Within DFT (r2SCAN), a neutral O vacancy defect (v_O) in monoclinic Li2ZrO3 (C2/c) is found to have a change of the net moment by a vacancy of 0.00 μB.